Computed values

| formula | symmetry | case | functional | remark | result |
|---|---|---|---|---|---|
| orthorhombic Hf₂N₂Se | Immm | - | HSE03 | - | theoretical VBM–CBM gap 2.7 eV |
| LaAgAu2 | I4/mmm | - | r2SCAN+SOC | - | formation energy -0.6 eV atom⁻¹ |
| In5As4Sb | R3m | at 1.5 GPa | PET-OMAD-S (machine-learned potential) | without LO-TO splitting | ω_max(Γ) 224 1/cm |
| monoclinic Sn₂CdO₂Cl₂ | C2/m | - | HSE06 hybrid DFT | - | theoretical VBM–CBM gap 2.9 eV |